GFN1-xTB (tight binding) predicts that ZB indium arsenide (-1.5% uniaxial strain along [111]) has a lowest ω_opt(Γ) (< 0 if imaginary) of 229.7 cm^-1.